First-principles data

GGA-PBE gives BaSnHf2O6 in Pmm2 a CBM effective mass of 0.97 m0.
LDA gives TiAgAl2 in P4/mmm a mean density of states in a window of roughly ±0.2 eV centred on E_F of 0.477 states/eV per atom and a mean magnitude of the group velocity on the Fermi surface of 4.612 10⁵ m/s.